Simulation summary

| compound | space group | system | method | remark | result |
|---|---|---|---|---|---|
| Sr2AuBi | Fm-3m | (110) surface, 13.9 Å film | r2SCAN | - | electron affinity 2.86 eV |
| Cu2 La3 Ni7(1 0 0) surface | C2/m, #12 | film 8.2 angstroms in thickness | r2SCAN | - | density of states within about 0.2 eV of the Fermi level 0.627 states/eV per atom |
| Ag2 S6 Sb1 V3 | P-62m, #189 | neutral antisite Sb on the Ag sublattice, 36-atom supercell, elemental reference states | HSE06 | doubtful: it includes the strain energy of another functional's geometry | formation energy -0.61 eV |
| Ge1 Si2 | P21/m, #11 | - | PBEsol | - | calculated smallest direct gap 0.531 eV |
| Ba3Pd4Au4 | I-42m | neutral Pd vacancy, 33-atom cell, from the pure elements | r2SCAN | doubtful: it includes the strain energy of another functional's geometry | formation energy 0.86 eV |
| Rb4CuSi2O7 | P-1 | - | r2SCAN | - | largest spin moment on one atom 0.616 μB |
| Co1 In1 Rh1 Sc1(1 1 0) surface | F-43m, #216 | film 11.0 angstroms in thickness | MVS | - | work function 4.15 eV |
| grossite (CaAl4O7) | - | C substituting for O (site 1 of 4), 1-in-28 replacement | r2SCAN | - | substitution energy 8.85 eV |